Compound & Symmetry & Case & Method & Remark & Result \\
\hline
TaCoTe5 & Cmcm & - & HSE06 hybrid DFT & - & density of states within about 0.4 eV of the Fermi level 0.333 states/eV per atom \\
MnNi5 & Fmmm & - & DFT (PBEsol) & doubtful: it relaxed to a cell whose proportions differ from the given one's by over 8% & density of states within about 0.4 eV of the Fermi level 1.371 states/eV per atom; spin polarisation near the Fermi level -42.50 %; largest spin moment on one atom 2.700 μB \\
Co2HfSi2 & I4/mmm & In substituting for Hf, 11.1% In & r2SCAN meta-GGA & - & density of states within about 0.4 eV of the Fermi level 0.495 states/eV per atom \\
L12 TiPt3 & Pm-3m & sodium substituting for platinum, 1 out of 24 & DFT (PBEsol) & - & density of states within about 0.4 eV of the Fermi level 0.818 states/eV per atom \\
CsCl-type VRu & - & platinum substituting for vanadium, 1 out of 16 & r2SCAN+rVV10 & - & density of states within about 0.4 eV of the Fermi level 1.149 states/eV per atom \\
Ta4GaP & P4/mcc & zinc substituting for gallium, 1 out of 4 & SOGGA & - & density of states within about 0.4 eV of the Fermi level 0.548 states/eV per atom \\
La3Rh2In3 & P31m & neutral antisite lanthanum on the indium sublattice, 24-atom supercell & DFT (PBEsol) & - & density of states within about 0.4 eV of the Fermi level 0.736 states/eV per atom \\
SnGe11 & Pmm2 & neutral Sn-on-Ge antisite (site 5 of 7), 24-atom cell & r2SCAN meta-GGA & - & density of states within about 0.4 eV of the Fermi level 0.030 states/eV per atom \\